First-principles data

crystal	space group	functional	net moment [μB/atom]
NiTh4N3	Cmcm	r²SCAN	0.00
Cr<sub>2</sub>Cu<sub>2</sub>GeO<sub>6</sub>	C2/m, monoclinic	r2SCAN+U	0.00
InCsO<sub>2</sub>	I-42d, tetragonal	r²SCAN	0.00
spinel Cu2GeO4	I41/amd	r2SCAN+U+rVV10	0.00
NiCr2ZrO6	Pna21	r2SCAN+U	0.00
Al<sub>2</sub>Mn<sub>4</sub>V<sub>5</sub>Si	P-3m1, trigonal	r²SCAN	0.76
Cu2BeO3	I-4m2	HSE06	0.00
VBaC	P4<sub>2</sub>/mmc, tetragonal	r²SCAN	0.00